Calculated properties

reaction Si2Cl6* → 2 SiCl3* on Ni-terminated δ-Ni2Si(100) (axes b < a < c) precovered with 13.4 Si per nm², 1.05 nm² of surface per periodic cell / RPBE//rev-vdW-DF2 (remark: a lower path, on which other bonds change too, may exist; only an estimate, as no saddle converged) / E_TS relative to the gas-phase reactant: 1.92 eV
α-cristobalite SiO2(101) with 4.9 single silanols per nm², band of the antisymmetric Si-C stretch of CH3 bonded to Si (mixed with the motion of the slab's own bonds; rock of CH3 bonded to Si; 2 modes per cell) at the reacting site before the step O-SiMe3* + SiCl4 → O-SiCl3* + SiMe3Cl (earlier: SiMe3(NMe2) binds at O-H and loses NMe2 as HNMe2), 1.6 nm² cell / r2SCAN+rVV10 (remark: less sure, as it couples to atoms that were held) / participation of the named motion in the band: 27 %
V_O–N complex near the a-SiO2/a-InGaZnO4 interface, 6.4 Å from interface 1 on the amorphous InGaZnO4 side / HISS (remark: one site in one model; shallow levels aren't counted; the defect moves or rebonds away from this site; includes a wider rearrangement of the stack; a more oxidized form may be more stable) / stable charge state at the VBM of amorphous InGaZnO4: 5 e
antipolar orthorhombic (Pbca) HfO2 with Al on 9.38% of the cation sites and V on 9.38% of the cation sites, stress-free, one quasi-random Hf26Al3V3O64 cell / r2SCAN+rVV10 (remark: not checked against measurements) / energy difference from the polar Pca2_1 phase, E − E(Pca2_1): 33.4 meV per formula unit
h-BN in P63/mmc, C on B's site, at the measured lattice, charge -1, atom: C with 3 N at 1.49 Å, part of the defect / r2SCAN / QTAIM atomic charge of C in the ground state: 0.79 e
reaction Ni(Cp)* → Ni(cyclo[CCHCHCHCH])* + H* on Si-terminated NiSi2(111) precovered with 15.6 Ni per nm², 1.15 nm² of surface per periodic cell / rev-vdW-DF2 (remark: this method missed its lab check on clean surfaces' barriers; it binds differently on the clean surface) / transition-state destabilisation relative to the clean surface, both energies referenced to the gas (positive = less stable): -0.86 eV
fivefold-coordinated site on CrF3(01-12), reaction Cr* + F* + Hhfac(g) → Cr(hfac)* + HF(g) at a top Cr atom (originally bonded to 5 F), simulation cell with a 1.27 nm² cross-section parallel to the surface / HSE06-D3(BJ)//r2SCAN+rVV10 (remark: not checked against measurements) / reaction energy of the ligand's uptake: -1.24 eV
NH-terminated TiN(111) (1 ML of NH on the sites of the next N layer), Cl atom (bonded to Zr; accepting an H bond from N; one of 4 alike) of intact adsorbed ZrCl4, θ = 1.08 nm⁻² / PBEsol ΔSCF on r2SCAN+rVV10 geometries (remark: its lab check passed, but had no case like this; an idealized termination) / Cl 2p3/2 core-level binding energy (CLBE, Fermi-level reference, aligned to one measured peak): 197.96 eV
CH3CH2CH2(ads) → CH3CHCH2(ads) + H(ads) on Al-terminated Ni2Al3(10-11) / harmonic transition-state theory on r2SCAN+rVV10//rev-vdW-DF2 (remark: the same calculation in rev-vdW-DF2 missed its lab check on barriers) / log10(k_1/s⁻¹), forward step, T = 200 °C: 2.2 / log10(k_1/s⁻¹), forward step, T = 300 °C: 4.1 / log10(k_1/s⁻¹), forward step, T = 400 °C: 5.4 / log10(k_rev/s⁻¹) at 300 °C, per site at unit coverages: 2.0
rhombohedral AlLaO3 in R-3c, no. 167, fluorine-on-oxygen substitution paired with a calcium-on-lanthanum substitution, most favourable atomic arrangement for each defect charge / HSE06 (remark: rough, as the host's stress is far from linear; depends on the cell's size; not checked against measurements) / relaxation volume of the defect with charge +1, electron chemical potential at the VBM: -0.9 Å³ / relaxation volume ΔV_rel of the +1 charge state, Fermi energy at the conduction band edge: -2.3 Å³
clean GaN(10-10), O atom (bonded to H and O, and to Ga of the surface) of intact adsorbed H2O2, θ = 1.01 nm⁻² / HSE06 ΔSCF on r2SCAN+rVV10 geometries (remark: not checked against measurements; at best metastable, as a reacted form is lower; less sure, as electrons probably drifted into a level that the hole pulls down) / chemical shift ΔE_b of the O 1s photoelectron line, referred to O attached to H and a second O in gas-phase H2O2: -1.12 eV
GaSb (F-43m) with Si on 1.56% of the Ga sites (2.7×10²⁰ cm⁻³), periodic array of neutral dopants, at the undoped r2SCAN+rVV10 lattice, site symmetry -43m / r2SCAN (remark: not checked against measurements) / average distance from Si to its nearest neighbors: 2.622 Å / displacement Δr of Si relative to the host lattice site: 0.00 Å / mean NN distance d_NN of the replaced atom (undoped host): 2.643 Å
Au_n cluster (n = 2) adsorbed on a 1T-phase PtSe2 monolayer, lowest-energy isomer identified, without surface reaction / rev-vdW-DF2 (remark: the same calculation in r2SCAN+rVV10 missed its lab check) / cluster binding energy per atom vs. separated adatoms on the surface (positive = bound): 0.40 eV / E_(N−1) + E_1 − E_N (adsorbed clusters and isolated adatom): 0.80 eV / energy per atom relative to the bulk metal: 1.50 eV / average energy per atom needed to remove all atoms of the cluster from the surface to vacuum as free atoms: 1.87 eV
dicobalt hexacarbonyl tert-butylacetylene adsorbed on hydroxylated β-Ga2O3(010), with 5.8 terminal OH and 5.8 bridging OH per nm², coverage 0.73 × 10¹⁴ cm⁻², molecular state / rev-vdW-DF2//r2SCAN+rVV10 (remark: not checked against measurements) / adsorption energy, defined as E(adsorbate/surface) − E(surface) − E(free adsorbate): -0.75 eV
amorphous gallium zinc oxide with an atomic Ga:Zn ratio of 2:1, O atom (bonded to 2 Ga and 1 Zn; 3.84 Å from the defect) at interstitial H (charge -1; as H on metal; nearest metals Ga at 1.5 Å, Ga at 2.5 Å, Ga at 2.8 Å, Ga at 3.0 Å and Ga at 3.1 Å) / HSE06 on r2SCAN geometries (remark: such values missed their lab check; a learned potential made the glass; usually not the lowest form at this charge) / ¹⁷O QCC (C_Q): 5.84 MHz
hydroxyl-terminated monoclinic HfO2 (-111) (terminal OH: 2.3 nm⁻², bridging OH: 2.3 nm⁻², H2O: 2.3 nm⁻²), Hf atom (bonded to 4 N, and to O of the surface) of intact adsorbed Hf(NMe2)4, θ = 0.76 nm⁻² / HSE06 ΔSCF on r2SCAN+rVV10 geometries (remark: its lab check passed, but had no case like this; its calibration, in a metal, may not carry over; at best metastable, as a reacted form is lower; a bond of the surface opens; less sure for a transition metal in a compound) / Hf 4f7/2 BE (vs. E_vac of the adsorbate-free surface, one-point calibration to experiment): 20.22 eV